First-principles data

HgTcF6 in C2/m
functional: r2SCAN+D3(BJ)
D(E) averaged from about 0.4 eV below to about 0.4 eV above E_F: 0.833 states/eV per atom

Hf6MoAl in C2/m, neutral aluminum-on-hafnium antisite defect (Al_{Hf}) (12-fold site), 32-atom cell
functional: mBEEF
D(E) averaged from about 0.4 eV below to about 0.4 eV above E_F: 0.871 states/eV per atom

NbS in P-3m1, lead atom occupying a niobium lattice site (Pb_{Nb}), 1 in 18
functional: HSE03
D(E) averaged from about 0.4 eV below to about 0.4 eV above E_F: 0.484 states/eV per atom

Co2AgS4 in I41/amd, selenium atom occupying a sulfur lattice site (Se_{S}), 1 in 16
functional: HSEsol
D(E) averaged from about 0.4 eV below to about 0.4 eV above E_F: 0.313 states/eV per atom